Calculated properties

At the RPBE//r2SCAN+rVV10 level, the ligand transfer F* + Zn(C2H5)2 → C2H5* + ZnF(C2H5), which hands C2H5 to a top Al atom (originally bonded to 2 O and 2 F) on fluorinated (0001)-oriented alpha-phase Al2O3, fluorine areal density 10.2×10¹⁴ cm⁻² (1.37 nm² slab cell) (remark: r2SCAN+rVV10 missed its lab check on barriers; the starting site has a lower form) shows an intrinsic activation energy (relative to the adsorbed reactant) of -0.05 eV, a transition state energy with respect to the separated reactants of 0.45 eV and a reverse activation energy from the adsorbed products of 0.09 eV. At the HSE06-D3(BJ)//r2SCAN+rVV10 level, the reaction O-H* + SiCl4 + MeNH2 → O-SiCl3* + MeNH2·HCl (first ligand exchange) on α-cristobalite SiO2(101) with a single-silanol density of 4.9 nm⁻² (A_cell = 1.63 nm²) (remark: r2SCAN+rVV10 missed its lab check on barriers) shows an Ea (from the adsorbed state) of 0.48 eV, a TS energy relative to isolated reactants of -0.92 eV, a reverse activation energy relative to the adsorbed products of 1.66 eV and an effective activation barrier E_eff (maximum height of any state above any preceding state, desorption included) of 1.57 eV. At the RPBE//r2SCAN+rVV10 level, the etch step Cl2(g) → Cl (held as an anion, near the surface but with no covalent bond to it) + Cl (on the site's own Si and its neighbour Si), with the surface's Si-Si parted (the first reaction of Cl2 near the Si-Ge back bond of (*Ge)(*Si)(*SiCl)SiCl; Ge in place of one of the site's Si neighbours) on chlorine-passivated Si(100)-2×1 surface with one chlorine atom on each dimer atom (A_cell = 1.18 nm²) (remark: r2SCAN+rVV10 missed its lab check on barriers; another bond may react more easily) shows an energy barrier from the adsorbed reactants to the transition state of 1.17 eV, a TS energy relative to isolated reactants of 1.29 eV, an Ea,rev of 0.46 eV and an overall barrier height (largest energy of any state relative to any preceding state) of 1.29 eV. At the RPBE//r2SCAN+rVV10 level, the etch step (*Ge)2(*GeBr)GeBr + Br2(g) → (*Ge)2GeBr2 + *GeBr2 (Br2 breaking the Ge-Ge dimer bond) on bromine-passivated Ge(100)-2×1 surface with one bromine atom on each dimer atom (A_cell = 1.28 nm²) (remark: r2SCAN+rVV10 missed its lab check on barriers; a lower path may exist) shows an energy barrier from the adsorbed reactants to the transition state of 1.53 eV, a TS energy relative to isolated reactants of 1.66 eV and an Ea,rev of 0.56 eV. According to rev-vdW-DF2//r2SCAN+rVV10, the reaction B(CH3)3(g) → B(CH3)2* + CH3* (dissociative adsorption) at two neighbouring top atoms (bare C and bare C) on otherwise H-covered diamond(111) (0.88 nm² cell) (remark: r2SCAN+rVV10 missed its lab check on barriers; a spin crossing wasn't calculated) has an activation barrier from the adsorbed state of 0.41 eV, an Ea,rev of 2.13 eV and an energetic span δE, max(Ej − Ei) with state j after state i of 0.41 eV. According to r2SCAN+rVV10, the etch step (*Ge)2(*SiH)Ge• + IF5(g) → (*Ge)2(*SiH)GeF + IF4(g) (the dangling bond taking F from IF5) on (2×1)-reconstructed Si0.5Ge0.5(100) surface with each dimer atom terminated by one hydrogen atom (A_cell = 1.22 nm²) (remark: this method missed its lab check on barriers; a barrierless path may exist; one random arrangement of the alloy; semilocal DFT tends to lower or remove radicals' barriers) has an energy barrier from the adsorbed reactants to the transition state of 0.22 eV and a TS energy relative to isolated reactants of -0.12 eV. According to RPBE//r2SCAN+rVV10, the reaction N-H* + SiHMe(OEt)2 → N-SiHMe(OEt)* + EtOH (first ligand exchange) on NH2/NH-terminated β-Si3N4(0001) (6.0 and 6.0 nm⁻², respectively) (A_cell = 1.50 nm²) (remark: r2SCAN+rVV10 missed its lab check on barriers; a higher saddle may lie on the way) has an Ea (from the adsorbed state) of 1.80 eV, a TS energy relative to isolated reactants of 2.09 eV, a reverse activation energy relative to the adsorbed products of 0.89 eV and an effective activation barrier E_eff (maximum height of any state above any preceding state, desorption included) of 2.09 eV. According to RPBE//r2SCAN+rVV10, the reaction Si-H* + AlMe3 → Si-AlMe2* + CH4 (ligand exchange on a hydrogen-ended surface) on 4H-SiC(0001), with one H on each top Si atom (A_cell = 0.98 nm²) (remark: not checked against measurements; on the hexagonally stacked one of this polytype's two terraces) has an Ea (from the adsorbed state) of 1.81 eV, a TS energy relative to isolated reactants of 2.04 eV, a reverse activation energy relative to the adsorbed products of 1.83 eV and an effective activation barrier E_eff (maximum height of any state above any preceding state, desorption included) of 2.04 eV. According to r2SCAN+rVV10, the reaction O-H* + GaMe3 → O-GaMe2* + CH4 (first ligand exchange) on hydroxylated monoclinic HfO2(-111) surface bearing 2.3 terminal OH and 2.3 bridging OH per nm² (A_cell = 1.31 nm²) (remark: this method missed its lab check on barriers; other bonds change too) has an Ea (from the adsorbed state) of 0.77 eV, a TS energy relative to isolated reactants of -0.59 eV, a reverse activation energy relative to the adsorbed products of 0.90 eV and an effective activation barrier E_eff (maximum height of any state above any preceding state, desorption included) of 0.77 eV. At the HSE06-D3(BJ)//r2SCAN+rVV10 level, the reaction SiH2Cl2(g) + H* → SiH2Cl* + HCl(g) (exchange with a surface group; the molecule's Cl atom bonds to the surface group's H atom, and the rest of the molecule stays on the surface) at a surface N atom on H-covered AlN(000-1) (H on three top atoms in four, 1.00 nm² cell) (remark: not checked against measurements; a higher saddle may lie on the way) shows an Ea (from the adsorbed state) of 3.28 eV, a TS energy relative to isolated reactants of 1.39 eV and a reverse activation energy relative to the adsorbed products of 1.74 eV. At the r2SCAN+rVV10 level, the reaction Te-O + H2O → Te-OH + H-O of one molecule with one Te-O bond in amorphous TeO2 (at the bond with the lowest transition state found) (remark: barely checked against measurements; a learned potential made the glass; probably about 0.2 eV too low, to judge by coupled cluster on molecules; the molecule may have easier ways to react; a higher saddle may lie on the way; includes the molecule's move from another atom, where it may react more easily) shows a barrier height from the molecule's lowest-energy configuration adjacent to the bond of 0.66 eV. At the ωB97M-V//r2SCAN+rVV10 level, the reaction WF5* → WF4* + F* (further dissociation; following WF6 → WF5* + F*; the grafted W is bonded to one O of the surface) on pristine wurtzite ZnO(10-10) (in-plane supercell area 1.34 nm²) (remark: not checked against measurements) shows an activation energy from an intermediate of 0.53 eV and a reverse reaction barrier measured from an intermediate of 0.52 eV. At the RPBE//r2SCAN+rVV10 level, the reaction O-H* + InEt3 → O-InEt2* + C2H6 (first ligand exchange) on a-InGaZnO4 (6.9 OH/nm²) (A_cell = 1.16 nm²) (remark: r2SCAN+rVV10 missed its lab check on barriers; one patch of a glass that a learned potential made) shows an Ea (from the adsorbed state) of 0.32 eV, a TS energy relative to isolated reactants of 0.49 eV, a reverse activation energy relative to the adsorbed products of 1.49 eV and an effective activation barrier E_eff (maximum height of any state above any preceding state, desorption included) of 0.49 eV.